DFT results

acetylacetone (enol) adsorbed on θ-TaN(0001), with a full layer of NH in the places of the next N, coverage 1.12 per nm², intact
functional: r2SCAN+rVV10
remark: an idealized termination
shortest nonbonded distance from adsorbate H to surface Ta: 3.43 Å